K8Li8Pb7SnF48 [P312] by PBE0 → theoretical energy gap 6.71 eV